Computed values

Q: What does DD-r2SCANH with spin-orbit coupling give for scandium oxyiodide (No. 59)?
A: The excess of the least direct gap over the band gap by DD-r2SCANH is 0.03 eV.

Q: What does DD-r2SCANH with spin-orbit coupling give for NaSnF3 (P63mc)?
A: The excess of the least direct gap over the band gap by DD-r2SCANH is 0.24 eV.